DFT results

Rh in Fm-3m, large monolayer-high island on the (100) surface, no reconstruction, equilibrium shape at 0 K from the energies of steps running along [010] and [011]; LDA on rescaled PBEsol geometries (remark: the same calculation in r2SCAN+rVV10 missed its lab check); maximum-to-minimum width ratio of the island: 1.41; L_step/L_total for island edges along [010]: 0.0 %; L_step/L_total for island edges along [011]: 100 %
Al in Fm-3m, large monolayer-high island on the (100) surface, no reconstruction, equilibrium shape at 0 K from the energies of steps running along [010] and [011]; RPBE on rescaled PBEsol geometries (remark: the same calculation in r2SCAN+rVV10 missed its lab check; not converged with the slab's thickness or the k-mesh); maximum-to-minimum width ratio of the island: 1.41; L_step/L_total for island edges along [010]: 0.0 %; L_step/L_total for island edges along [011]: 100 %
Cu in Fm-3m, large monolayer-high island on the (110) surface, unreconstructed, Wulff construction at 0 K using steps along [1-10], [1-12] and [001]; r2SCAN+rVV10 on rescaled PBEsol geometries (remark: this method missed its lab check; not converged with the slab's thickness or the k-mesh; sensitive to numerical error, as the lowest step costs so little); maximum-to-minimum width ratio of the island: 7.55; L_step/L_total for island edges along [1-10]: 88 %; L_step/L_total for island edges along [1-12]: 2 %; L_step/L_total for island edges along [001]: 10 %
Mo in Im-3m, large monolayer-high island on the (110) surface, unreconstructed, Wulff construction at 0 K using steps along [1-11], [001] and [1-10]; GGA-PBEsol (remark: the same calculation in r2SCAN+rVV10 missed its lab check); maximum-to-minimum width ratio of the island: 1.33; L_step/L_total for island edges along [1-11]: 73 %; L_step/L_total for island edges along [001]: 17 %; L_step/L_total for island edges along [1-10]: 10 %
Ir in Fm-3m, large monolayer island on the (100) surface, unreconstructed, Wulff shape at 0 K from the step along [010] and the step along [011]; RPBE on rescaled PBEsol geometries (remark: the same calculation in r2SCAN+rVV10 missed its lab check; not converged with the slab's thickness or the k-mesh); maximum-to-minimum width ratio of the island: 1.41; L_step/L_total for island edges along [010]: 0.0 %; L_step/L_total for island edges along [011]: 100 %